DFT results

Within mBEEF, AuRhSe2 (P6_3/mmc) ([0001]–[11-20] shear strain: +2.25%) is found to have a theoretical band gap of 0.6 eV.